Calculated properties

At the PBEsol level, neutral Clᵢ in Na₃InCl₆ [R3, rhombohedral] (30 atoms/cell) shows a total magnetic moment per cell of 1 μB and a max. atomic spin moment m_s of 0.239 μB.

According to r²SCAN+D4, neutral V_{P} (next to 1 Al, 2 Ga and 1 In) in InGaAlP₃ [P2₁, monoclinic] (24 atoms/cell) (remark: doubtful: the moment doesn't fit the electron count, so bands are partly filled on this k-mesh) has a total magnetic moment per cell of 0.889 μB and a max. atomic spin moment m_s of 0.103 μB.

According to vdW-DF-C09, neutral V_{Sn} in CdZn₃Sn₂O₈ [R3̄m, rhombohedral] (28 atoms/cell) has a total magnetic moment per cell of 4 μB and a max. atomic spin moment m_s of 0.745 μB.

According to r²SCAN+D3(BJ)-ATM, Cd₉SnSe₈ [R3m, rhombohedral] (well-separated dopants) has a total magnetic moment per cell of 4 μB and a max. atomic spin moment m_s of 0.463 μB.

At the r²SCAN level, N_{O} (site 2 of 9) in US₂O₉ [P1̄, triclinic] (5.56% N doping) shows a total magnetic moment per cell of 1 μB and a max. atomic spin moment m_s of 0.495 μB.

According to HSE06, N_{C} in Mn₂ZnC [P6₃/mmc, hexagonal] (25% N doping) has a total magnetic moment per cell of 22.09 μB and a max. atomic spin moment m_s of 3.183 μB.

According to r²SCAN, neutral Mn_{S} in BaMnS₂O₈ [R3̄, rhombohedral] (36 atoms/cell) has a total magnetic moment per cell of 16 μB and a max. atomic spin moment m_s of 4.247 μB.

According to r²SCAN+D4, neutral V_{Zn} (site 3 of 3) in MgCd₂Zn₃Te₆ [Pmm2, orthorhombic] (24 atoms/cell) (remark: doubtful) has a total magnetic moment per cell of 0.303 μB and a max. atomic spin moment m_s of 0.078 μB.